First-principles data

cubic NdRu4P12 (space group Im-3); r2SCAN; average volume per atom 15.5 Å³/atom
monoclinic AlV3O6 (space group C2); r2SCAN+U; average volume per atom 10.6 Å³/atom
Hg2InSe (space group C2/m); r2SCAN+rVV10; average volume per atom 28.5 Å³/atom
orthorhombic CsRb2CaCl5 (space group Immm); r2SCAN+rVV10; average volume per atom 34.2 Å³/atom
triclinic CoPt4Cu5 (space group P-1); r2SCAN; average volume per atom 13.2 Å³/atom
tetragonal LaMnRhGe2 (space group I-4m2); r2SCAN; average volume per atom 18.9 Å³/atom
Co2SbAs (space group Pmma); r2SCAN; average volume per atom 15.3 Å³/atom
monoclinic CsKVS3 (space group C2/m); r2SCAN+rVV10; average volume per atom 29.7 Å³/atom